Simulation summary

| compound | case | theory | remark | ΔE relative to the polar Pca2_1 film [meV per formula unit] |
|---|---|---|---|---|
| m-HfO$_2$ (P21/c) | pinned to the (011) surface mesh of the polar phase at +1% biaxial strain, own lowest-energy film orientation | HSE06 on r2SCAN+rVV10 geometries | not checked against measurements | 65.8 |
| tetragonal (P42/nmc) HfO2 with Mg on 3.12% of the cation sites and compensating vacancies on 1.56% of the O sites | clamped to the polar phase's (111) plane at -2% biaxial strain, in its own lowest orientation, one quasi-random Hf31MgO63 cell | r²SCAN | the same calculation in r2SCAN+rVV10 missed its lab check; the tetragonal cell is distorted, and is tetragonal only on average | 39.1 |
| polar orthorhombic (Pca21) Hf0.5Zr0.5O2 with Ca on 3.12% of the cation sites and compensating vacancies on 1.56% of the O sites | clamped to the polar phase's (111) plane at -1% biaxial strain, in its own lowest orientation, one quasi-random Zr16Hf15CaO63 cell | GGA-PBEsol | not checked against measurements | 0.0 |
| antipolar orthorhombic Pbca Hf$_{0.5}$Zr$_{0.5}$O$_2$ with a titanium cation fraction of 6.25% | in-plane lattice fixed to the polar phase's (001) plane at -3% biaxial strain, most stable orientation of this phase, one Hf$_{15}$Zr$_{15}$Ti$_2$O$_{64}$ special quasirandom structure | r2SCAN+rVV10 | not checked against measurements | -87.2 |
| non-polar orthorhombic Hf$_{0.5}$Zr$_{0.5}$O$_2$ (space group Pbcn) | in-plane lattice fixed to the polar phase's (001) plane at -3% biaxial strain, most stable orientation of this phase, one Hf$_{16}$Zr$_{16}$O$_{64}$ special quasirandom structure | GGA-PBEsol | not checked against measurements | 19.6 |
| polar o-ZrO$_2$ with 6.25% of the cations replaced by Ge | in-plane lattice fixed to the polar phase's (001) plane at 0% biaxial strain, most stable orientation of this phase, one Zr$_{30}$Ge$_2$O$_{64}$ special quasirandom structure | HSE06 on r2SCAN+rVV10 geometries | not checked against measurements | 0.0 |
| antipolar orthorhombic (Pbca) ZrO2 with Ba on 3.12% of the cation sites and compensating vacancies on 1.56% of the O sites | clamped to the polar phase's (001) plane at -1% biaxial strain, in its own lowest orientation, one quasi-random Zr31BaO63 cell | r2SCAN+rVV10 | not checked against measurements | -19.2 |
| monoclinic (P21/c) ZrO2 with Sc on 6.25% of the cation sites and compensating vacancies on 1.56% of the O sites | clamped to the polar phase's (001) plane at 0% biaxial strain, in its own lowest orientation, one quasi-random Zr30Sc2O63 cell | GGA-PBEsol | not checked against measurements | -46.0 |
| charge-compensated Y-doped tetragonal ZrO$_2$ (P42/nmc) with Y on 6.25% of cation sites and vacancies on 1.56% of O sites | in-plane lattice fixed to the polar phase's (001) plane at -3% biaxial strain, most stable orientation of this phase, one Zr$_{30}$Y$_2$O$_{63}$ special quasirandom structure | LDA | the same calculation in r2SCAN+rVV10 missed its lab check | -59.3 |
| O-deficient, Sr-doped monoclinic HfO$_2$ (P21/c), 3.12% of cation sites holding Sr and 1.56% of O sites empty for charge neutrality | in-plane lattice fixed to the polar phase's (111) plane at +1% biaxial strain, most stable orientation of this phase, one Hf$_{31}$SrO$_{63}$ special quasirandom structure | HSE06 on r2SCAN+rVV10 geometries | not checked against measurements | 44.0 |
| O-deficient, La-doped monoclinic Hf$_{0.5}$Zr$_{0.5}$O$_2$ (P21/c), 6.25% of cation sites holding La and 1.56% of O sites empty for charge neutrality | in-plane lattice fixed to the polar phase's (001) plane at 0% biaxial strain, most stable orientation of this phase, one Hf$_{15}$Zr$_{15}$La$_2$O$_{63}$ special quasirandom structure | r²SCAN | not checked against measurements | -20.3 |
| polar Pca2₁ phase of ZrO$_2$ with 3.12 cat.% Ca and compensating vacancies on 1.56% of O sites | in-plane lattice fixed to the polar phase's (111) plane at +2% biaxial strain, most stable orientation of this phase, one Zr$_{31}$CaO$_{63}$ special quasirandom structure | LDA | not checked against measurements | 0.0 |